[optB88-vdW] WTiMoS6 (space group P3m1): formation energy = -1.1 eV/atom
[PBE] Sc2CN (space group P4/mmm): formation energy = -1.0 eV/atom
[PET-OMat-S (machine-learned potential)] antifluorite Li2Se (space group Fm-3m): formation energy = -1.3 eV/atom [expt.: formation enthalpy -420.1 kJ/mol, or -1.451 eV/atom (298 K)]
[PBE] ZrWS2 (space group Pmm2): formation energy = -0.7 eV/atom
[PBEsol] PtNiGeSi (space group Pmn21): formation energy = -0.5 eV/atom
[r2SCAN] In2Sb2TeSe5, sheet (remark: doubtful: it includes the strain energy of another functional's geometry): formation energy = -0.4 eV/atom
[PBE] ZnO: formation energy = -1.4 eV/atom [expt.: formation enthalpy -348.3 kJ/mol, or -1.805 eV/atom (zincite, 298 K)]
[PBE] alpha-LiFeO2-type LiInO2 (remark: doubtful: it includes the strain energy of another functional's geometry): formation energy = -1.7 eV/atom